Simulation summary

r2SCAN predicts that substitutional V on the Ti site at the maximum of the generalized stacking fault energy (GSFE) curve for 1/3[-12-10] slip on the (10-10) plane in Ti (P6₃/mmc, no. 194) (remark: an electronic state is unsure; this method probably overstates the magnetism) has a dNN(V), site closest to fault plane of 2.608 Å and a shortest interatomic distance to V at a site far from the fault of 2.789 Å. r2SCAN gives V dopant on the Si sublattice at the C core of the 90° Shockley partial on the basal plane in SiC (P6₃mc, no. 186) (4H polytype, Burgers vector 1/3⟨1-100⟩, line along ⟨11-20⟩, glide plane (0001), core structure: glide set, with the double-period reconstruction, one defect per 12.3 Å of line) a V nearest-neighbour distance at the dislocation core (q = 0) of 1.91 Å, a Löwdin charge on V at the dislocation core in charge state 0 of 1.12 e, a Hirshfeld moment on the V atom at the dislocation core (q = 0) of 0.96 μ_B, a distance r from the core center, most stable site, charge state 0 of 0.7 Å and an excess Voronoi volume, in the undecorated dislocation core, of the lowest-energy site for defect charge 0 of 5.9 %.